According to GGA-PBEsol, Li₅Pt [P-62m, hexagonal] has an elastic constant C33 of 78.22 GPa, an elastic constant C44 of 13.29 GPa, a Poisson's ratio (Hill average) of 0.321, a longitudinal speed of sound in a polycrystal of 3.483 km/s, a transverse speed of sound in a polycrystal of 1.789 km/s and an elastic Debye temperature of 242.1 K. At the r²SCAN level, MgZn₆Te₇ [R3m, rhombohedral] shows a calculated smallest direct gap of 1.809 eV.